First-principles data

[r²SCAN] ordered InAs0.25P0.75 (Amm2): large-polaron binding energy for holes = 10 meV, binding energy Eb of the Frohlich electron polaron = 4 meV
[r²SCAN] ordered Cd0.125Zn0.875Se (F-43m): large-polaron binding energy for holes = 28 meV, binding energy Eb of the Frohlich electron polaron = 11 meV
[r²SCAN] In2TeSe4 (I4/m): large-polaron binding energy for holes = 53 meV, binding energy Eb of the Frohlich electron polaron = 14 meV
[r²SCAN] wurtz-stannite HgCu2SiS4: large-polaron binding energy for holes = 24 meV, binding energy Eb of the Frohlich electron polaron = 12 meV
[r²SCAN] chalcopyrite CuAlSe2 (I-42d): large-polaron binding energy for holes = 20 meV, binding energy Eb of the Frohlich electron polaron = 9 meV
[r²SCAN] ordered Ge0.75Si0.25O2 (P3221): large-polaron binding energy for holes = 865 meV, binding energy Eb of the Frohlich electron polaron = 129 meV
[r²SCAN] YBiP2O8 (I-4m2): large-polaron binding energy for holes = 212 meV, binding energy Eb of the Frohlich electron polaron = 216 meV
[r²SCAN] NbLi7O6 (R3): large-polaron binding energy for holes = 367 meV, binding energy Eb of the Frohlich electron polaron = 498 meV
[r²SCAN] ordered MgSn0.5Ge0.5P2 (I-4): large-polaron binding energy for holes = 16 meV, binding energy Eb of the Frohlich electron polaron = 15 meV
[r²SCAN] Ba3BO3As (P63/mmc): large-polaron binding energy for holes = 109 meV, binding energy Eb of the Frohlich electron polaron = 95 meV
[r²SCAN] B4 ZnO: large-polaron binding energy for holes = 139 meV, binding energy Eb of the Frohlich electron polaron = 51 meV
[r²SCAN] Zn2Mo3O8 (P63mc): large-polaron binding energy for holes = 351 meV
[r²SCAN] Ag2CdSiS4 (Pmn21): large-polaron binding energy for holes = 41 meV, binding energy Eb of the Frohlich electron polaron = 19 meV
[r²SCAN] AlInMgF6 (P312): large-polaron binding energy for holes = 298 meV, binding energy Eb of the Frohlich electron polaron = 231 meV
[r²SCAN] SmNaTe2 (R-3m): large-polaron binding energy for holes = 31 meV, binding energy Eb of the Frohlich electron polaron = 30 meV
[r²SCAN] Mg6SeS5 (C2/m): large-polaron binding energy for holes = 119 meV, binding energy Eb of the Frohlich electron polaron = 64 meV
[r²SCAN] MgZn2S3 (Cmc21): large-polaron binding energy for holes = 69 meV, binding energy Eb of the Frohlich electron polaron = 31 meV
[r²SCAN] In3AgP2Se2 (P-4m2): large-polaron binding energy for holes = 13 meV, binding energy Eb of the Frohlich electron polaron = 4 meV
[r²SCAN] CuCd2GaSe4 (I-42m): large-polaron binding energy for holes = 21 meV, binding energy Eb of the Frohlich electron polaron = 6 meV
[r²SCAN] Tm3NdS6 (P21/m): large-polaron binding energy for holes = 61 meV, binding energy Eb of the Frohlich electron polaron = 57 meV
[r²SCAN] Mg2CdTe3 (Cc): large-polaron binding energy for holes = 31 meV, binding energy Eb of the Frohlich electron polaron = 14 meV
[r²SCAN] schafarzikite-type MgSb2O4: large-polaron binding energy for holes = 173 meV, binding energy Eb of the Frohlich electron polaron = 139 meV
[r²SCAN] MgSO4 (Cmcm): large-polaron binding energy for holes = 378 meV, binding energy Eb of the Frohlich electron polaron = 176 meV
[r²SCAN] GaAl7N8 (Cm): large-polaron binding energy for holes = 162 meV, binding energy Eb of the Frohlich electron polaron = 75 meV
[r²SCAN] NiCs3F7 (P4/mbm) (remark: The zero-point shift is larger than 1.5 eV, far beyond any that we have tested, so it's doubtful; By 300 K the gap moves by over half of itself, which is too much for a theory of second order): large-polaron binding energy for holes = 343 meV
[r²SCAN] Mg3Nb6O11 (P-3m1) (remark: By 300 K the gap moves by over half of itself, which is too much for a theory of second order): large-polaron binding energy for holes = 104 meV, binding energy Eb of the Frohlich electron polaron = 83 meV
[r²SCAN] ilmenite-type ZnTiO3 (R-3): large-polaron binding energy for holes = 196 meV, binding energy Eb of the Frohlich electron polaron = 307 meV
[r²SCAN] ordered GaAs0.875P0.125 (F-43m): large-polaron binding energy for holes = 6 meV, binding energy Eb of the Frohlich electron polaron = 2 meV
[r²SCAN] CuPt-ordered Ga0.5Al0.5As: large-polaron binding energy for holes = 9 meV, binding energy Eb of the Frohlich electron polaron = 4 meV
[r²SCAN] MoZnTeO6 (P21212): large-polaron binding energy for holes = 342 meV, binding energy Eb of the Frohlich electron polaron = 200 meV
[r²SCAN] ordered Hg0.25Cd0.75Te (P-4m2): large-polaron binding energy for holes = 12 meV, binding energy Eb of the Frohlich electron polaron = 4 meV
[r²SCAN] InY3O6 (R-3): large-polaron binding energy for holes = 406 meV, binding energy Eb of the Frohlich electron polaron = 121 meV